Simulation summary

Calculations on the (110) surface of ZrAgAl (space group I4mm) (10.7 Å film) with EAM (force field) yield a surface energy of 1.21 J/m².
Calculations on a (100)-oriented surface of tetragonal Ag2CuSnTe4 (space group I-42m, #121) (9.2 Å slab) with BEEF-vdW (remark: doubtful: it includes the strain energy of another functional's geometry) yield a surface energy of 0.39 J/m².